Within TASK, a vacant N site near the interface of Si₃N₄ on both polar faces of Al₀.₂₅Ga₀.₇₅N (1.2 Å into the amorphous Si3N4 from interface 1, the metal face, (0001), of Al0.25Ga0.75N against Si3N4) (remark: one site in one model; shallow levels aren't counted) is found to have a q(EF = E_VBM), Al₀.₂₅Ga₀.₇₅N of 3 e and a stable charge q at the Al₀.₂₅Ga₀.₇₅N conduction-band edge Fermi level position of -1 e.